When AlRuCoSi (Pmmm) is calculated with r²SCAN, the stiffness coefficient c$_{44}$ is 142 GPa, the stiffness coefficient c$_{55}$ is 136 GPa and the stiffness coefficient c$_{66}$ is 144 GPa.
When FeMoB (Pnma) is calculated with r²SCAN, the stiffness coefficient c$_{11}$ is 480 GPa, the stiffness coefficient c$_{12}$ is 231 GPa, the stiffness coefficient c$_{13}$ is 151 GPa, the stiffness coefficient c$_{22}$ is 437 GPa, the stiffness coefficient c$_{23}$ is 153 GPa and the stiffness coefficient c$_{33}$ is 416 GPa.